Calculated properties

Compound & Symmetry & Case & Method & Result \\
\hline
bismuth antimonate & Pnna & under an applied pressure of 5 GPa & PET-MAD-S 1.6 (machine-learned potential) & ΔH relative to P-4m2 -346.0 meV/atom \\
VCsBr3 & P63/mmc & (0001) in-plane biaxial strain of -1.5% & DFT-PBEsol & net spin moment 0.60 μ_B/atom \\